Within r2SCAN with semicore states, a Zn atom (bonded to 4 O at 1.89 to 1.96 Å) in low-density non-crystalline InGaZnO4 (mass density 4.75 g/cm³) (defect-free, quenched sample 5) (remark: such values missed their lab check; a learned potential made the glass) is found to have a ⁶⁷Zn quadrupole coupling constant (C_Q) of 9.6 MHz.

Within HSE06 on r2SCAN geometries, a Zn atom (bonded to 4 O; 3.15 Å from the defect) at an O vacancy (charge 0; the missing O was bonded to 1 In and 3 Zn; nearest metals Zn at 1.7 Å, Zn at 1.9 Å, In at 2.2 Å, Zn at 2.4 Å and Zn at 3.1 Å) in amorphous InZnO_x (In/Zn = 1/3) (remark: such values missed their lab check; a learned potential made the glass; it may ionize in a larger cell) is found to have a ⁶⁷Zn quadrupole coupling constant (C_Q) of 20.1 MHz.

Within DFT (r2SCAN), a Zn atom (bonded to 3 O and 1 H; to 4 O without the defect; 1.94 Å from the defect) at an O vacancy holding two H (charge 0; as two H on metals; the missing O was bonded to 3 In and 1 Zn; nearest metals In at 2.0 Å, In at 2.2 Å, In at 2.3 Å, Zn at 3.1 Å and Ga at 3.6 Å) in amorphous mixed oxide of indium, gallium and zinc in the atomic proportions 2:1:1 (remark: such values missed their lab check; a learned potential made the glass; the sign means little, as η is near 1) is found to have a ⁶⁷Zn quadrupole coupling constant (C_Q) of -42.7 MHz and an asymmetry η_Q of the quadrupole coupling tensor of 0.91.